## Sr2(CN2)Cl2 (space group #12)
r²SCAN results
calculated density: 3.20 g/cm³
energy above the lowest-energy combination of other phases: -38 meV per atom
E_coh per atom: 5.16 eV/atom

## K7Si3C32F21 (space group P1)
r2SCAN+rVV10 results
calculated density: 2.26 g/cm³
energy above the lowest-energy combination of other phases: 103 meV per atom

## Rb2NiPtF6 (space group #123)
r2SCAN+U results
calculated density: 5.92 g/cm³
energy above the lowest-energy combination of other phases: 183 meV per atom

## Ba2Ca2Mn3O9 (space group Imm2)
r²SCAN results
maximum local magnetic moment: 3.96 Bohr magnetons
μ_0M_s: 0.00 T
energetic preference for ferromagnetism over the lowest-lying alternative ordering: -140 meV per magnetic atom